According to SG4, Na at the Ca position in tetragonal Pd6HfCa [P4/mmm] (sublattice concentration 1/4) (remark: doubtful: it includes the strain energy of another functional's geometry) has a substitution energy E_sub of 2.14 eV.